Simulation summary

gaseous Rh(iPr-amd), name: (N,N'-diisopropylacetamidinato)rhodium / binary-encounter-Bethe (BEB) theory on Hartree-Fock orbitals with an ωB97M-V threshold (remark: not checked against measurements; Hartree-Fock's electronic state may differ from DFT's; a ground state's spin is unsure; spin-contaminated) / total electron impact ionisation cross-section at 50 eV: 29.2 Å² / total electron impact ionisation cross-section at 70 eV: 31.1 Å² / total electron impact ionisation cross-section at 100 eV: 30.5 Å² / total electron impact ionisation cross-section at 200 eV: 24.5 Å² / total electron impact ionisation cross-section at 500 eV: 14.6 Å² / total electron impact ionisation cross-section at 1000 eV: 8.86 Å²
Al2SiO5 glass, reaction Si-O + H2O → Si-OH + H-O of one molecule with one Si-O bond, at one typical 1.66 Å bond of the attacked SiO4 unit, leaving O shared by 1 Si and 2 Al, its other bonds at 106° and 116° to this one / r²SCAN on r²SCAN+rVV10 geometries (remark: barely checked against measurements; a learned potential made the glass; other bonds change too; probably about 0.2 eV too low, to judge by coupled cluster on molecules; the search is unsure in glasses with a metal; the highest of 2 saddles; the attacked bond doesn't fully break; a higher saddle may lie on the way) / energy of the transition state with respect to the separated reactants (free molecule and glass): 1.47 eV
Mo5Si3 (space group I4/mcm, #140) / r²SCAN + defect scattering theory (remark: not checked against measurements; this defect holds the excess only above a site fraction of about 9e-07 at 400 °C) / ρ0 per at.% excess Si (dilute limit, Si_Mo antisite, Wyckoff position 4b): 25.6 μΩ·cm
single substitutional W impurity in the surface plane of Mo(100) / r²SCAN+rVV10 on rescaled rev-vdW-DF2 geometries (remark: the same calculation in rev-vdW-DF2 missed its lab check on pure metals; a whole plane shifted sideways, so it may depend on the slab's size) / E_sub (W replacing Mo, solid W and Mo as references): 0.44 eV / seg. energy (ref. like site at depth 4.6 Å, negative favors this site): 0.41 eV
bare W(110), tricarbonyl(cycloheptatriene)molybdenum adsorbed on a full inhibitor layer of acetic acid (bound by AcOH → C2H3O2* + ½ H2; 7.4 per nm²), less one molecule per cell,, 1.48 nm² cell / optB88-vdW//r²SCAN+rVV10 (remark: not checked against measurements) / molecular adsorption energy (negative if bound): -0.65 eV
Sn(NMe2)4 adsorbed on hydroxylated monoclinic HfO2(-111), with 2.3 terminal OH, 2.3 bridging OH and 2.3 H2O per nm², molecular adsorption, coverage 0.76 nm⁻² / rev-vdW-DF2//r²SCAN+rVV10 (remark: not checked against measurements; at best metastable, as a reacted form is lower in r2SCAN+rVV10; a bond of the surface opens) / adsorption energy, negative when adsorption is favourable: -1.04 eV
fluorinated α-Al2O3 (0001) surface with an F coverage of 15.3 nm⁻², ligand transfer F* + NbCl5 → Cl* + NbFCl4, which hands Cl to a top Al atom (originally bonded to 3 O and 3 F), surface unit cell of 1.37 nm² / RPBE//r²SCAN+rVV10 (remark: not checked against measurements; a surface atom is also pulled from its site; the product has a lower form) / reaction energy at infinite separation of both reactants and products: 1.70 eV
amorphous In-Ga oxide (In:Ga = 1:1), O atom (bonded to 1 In and 2 Ga; 3.48 Å from the defect) at an O vacancy (charge 0; the missing O was bonded to 1 In and 2 Ga; nearest metals Ga at 1.7 Å, Ga at 1.7 Å, In at 2.5 Å, In at 2.9 Å and Ga at 3.2 Å) / r2SCAN meta-GGA (remark: not checked against measurements; a learned potential made the glass; with the core hole its sign may differ) / ΔEB(O 1s, initial state) with respect to the pristine-film O average: -0.47 eV / initial-state O 1s core-level shift (CLS) from the same atom's binding energy in the pristine structure: 0.00 eV
C-for-O substitution in the amorphous Al2O3 layer of an Ru(0001)-electrode stack, site coordinated to 2 Al and 1 Ru, 1.3 Å from the electrode's surface plane at interface 1, 10.5×10¹³ cm⁻² / HSE06 hybrid DFT (remark: one site in one model; the defect moves or rebonds away from this site; run without spin; only its sign was checked against measurements) / electron injection barrier shift (positive = EWF increase): -0.13 eV
Ru (space group P6_3/mmc, #194), W on Ru's site at the prismatic ⟨a⟩ edge dislocation, b = 1/3⟨11-20⟩, line direction [0001], slip plane (1-100), one defect per 8.5 Å of dislocation line / DFT (PBEsol) / bulk value of the shortest W bond length: 2.64 angstrom / Löwdin charge of W in the bulk: 0.20 e
chlorine–thallium neutral-atom pair in isolation, stationary Cl atom bombarded by Tl at the stated lab energy, classical treatment, repulsive wall only, lowest state found / scalar-relativistic r²SCAN (remark: not checked against measurements) / Sn(E = 677 eV): 768 eV Å² / Sn(E = 2030 eV): 1420 eV Å² / Sn(E = 6765 eV): 2560 eV Å² / Sn(E = 20296 eV): 3930 eV Å²
α-quartz SiO2(0001) with 9.7 geminal silanols per nm², etch step (*O)2Si(OH)2 + COF2(g) → (*O)2SiF(OH) + COF(OH)(g) (COF2 replacing OH), 1.44 nm² cell / ωB97M-V//r²SCAN+rVV10 (remark: not checked against measurements) / E_ads before reaction (negative = bound): -0.33 eV / reaction energy at infinite separation of both reactants and products: -0.47 eV / energy change from the separated reactants to the products as adsorbed, desorption not included: -1.20 eV / energy of the desorbed gaseous product relative to its adsorbed state: 0.73 eV
a shorted capacitor of wurtzite Al0.75Y0.25N (0001) between N-ended TaN(111) electrodes, 8 cation planes thick, ordered alloy with zigzag chains of the rarer cation, rock-salt TaN strained to fit the film, abrupt single-domain model, at the interface that the polarization points away from / r²SCAN+rVV10 (remark: not checked against measurements; the electrode is strained by up to 7.8%; an electrode reconstructed) / areal number density of film Al to electrode Ta contacts: 16.1 per nm² / min. contact length (film Al to electrode Ta): 2.80 angstrom / mean interfacial bond length between film Al and electrode Ta: 3.09 angstrom / areal number density of film Y to electrode Ta contacts: 21.5 per nm² / min. contact length (film Y to electrode Ta): 3.73 angstrom / mean interfacial bond length between film Y and electrode Ta: 4.04 angstrom
cubic In2O3, chlorine on the oxygen site / r2SCAN meta-GGA / dNN(Cl–In) at q = +1: 2.40 angstrom / Cl displacement from the ideal lattice site, charge state +1: 0.32 angstrom
O vacancy with added N near the amorphous Al2O3/amorphous InGa3Zn2O8 interface, d_int = 0.3 Å (in a-InGa3Zn2O8, from interface #1) / r2SCAN meta-GGA (remark: one site in one model; a metastable level in HSE06; the glass itself may hold the carrier; the same calculation in HSE06 missed its lab check) / Fermi level above the amorphous InGa3Zn2O8 VBM at which charge states +1 and 0 have equal formation energy: 0.89 eV
reaction IrO2Br2(g) + e⁻ → IrO2Br⁺(g) + Br⁻(g) + e⁻ / ωB97M-V//ωB97X-D3(BJ) (remark: not checked against measurements) / thermochemical reaction threshold ΔE(0 K): 7.85 eV
Si2N2O (space group Cmc21), O on N's site next to a vacancy of N, in its lowest form at each charge / HSE06 hybrid DFT (remark: not checked against measurements) / minimum eigenvalue of the elastic dipole tensor P(q = -2), electron chemical potential at the VBM (positive for a defect that expands the host): -12.4 eV / intermediate principal component of the defect elastic dipole in charge state -2, Fermi energy at the valence-band maximum, positive for a defect that expands the host: 7.7 eV / largest elastic dipole eigenvalue at charge -2, Fermi energy at the valence-band maximum (positive if the lattice expands): 23.1 eV
vanadium–gallium neutral-atom pair in isolation, lowest state found, head-on (180° c.m. scattering), c.m. energies / scalar-relativistic Hartree-Fock (remark: not checked against measurements) / closest-approach distance at 1000 eV: 0.528 angstrom / closest-approach distance at 3000 eV: 0.3699 angstrom
gas-phase oxidative addition of SiH2Cl2 to Pt(CH3)2 to form PtH(SiHCl2)(CH3)2 / ωB97X-D3(BJ) / Pt Hirshfeld charge (first reactant): 0.17 e / length of the reacting Si–H bond in the second reactant: 1.47 angstrom / Mayer bond order of the second reactant's reacting silicon–hydrogen bond: 0.94 / Hirshfeld partial charge on the Si atom of the second reactant: 0.35 e
the gas-phase reaction AlMe2(OEt) → AlMe2 + OEt / CCSD(T)//PBE0-D3(BJ) (remark: not checked against measurements) / enthalpy of bond dissociation at 298 K: 494.6 kJ mol⁻¹
H elimination from adsorbed cyclo[C(CH2CH3)CH2CH2CH2CH2] to adsorbed cyclo[C(CH2CH3)CH2CH2CH2CH] plus adsorbed H on the Al-terminated RuAl(100) surface / r²SCAN+rVV10//rev-vdW-DF2 (remark: the same calculation in rev-vdW-DF2 missed its lab check) / transition-state energy relative to the adsorbed reactant: 1.20 eV
the gas-phase dissociative ionization e⁻ + CF3O → COF2 + F⁺ + 2 e⁻, parent molecule: trifluoromethoxy radical / B2GP-PLYP-D3(BJ)//ωB97X-D3(BJ) (remark: not checked against measurements) / thermochemical reaction threshold ΔE(0 K): 18.32 eV
potassium–barium neutral-atom pair in isolation, different orbitals for different spins, lowest state found / scalar-relativistic r²SCAN / difference between the numbers of majority- and minority-spin electrons at 0.25 Å: 1 / difference between the numbers of majority- and minority-spin electrons at 0.4 Å: 1 / difference between the numbers of majority- and minority-spin electrons at 0.45 Å: 1 / difference between the numbers of majority- and minority-spin electrons at 0.5 Å: 1 / difference between the numbers of majority- and minority-spin electrons at 0.6 Å: 1 / difference between the numbers of majority- and minority-spin electrons at 0.7 Å: 1
[Ge(OH)4](aq) + H2O2 ⇌ [Ge(HO2)(OH)3(H2O)](aq), ligand, in any protonation state: peroxide / r²SCAN-D4/SMD//B3LYP-D4 with no outer waters (remark: not checked against measurements, and ωB97M-V/SMD's mean absolute error on binding constants is 8.1 log units) / log_10 K (25 °C): -5.3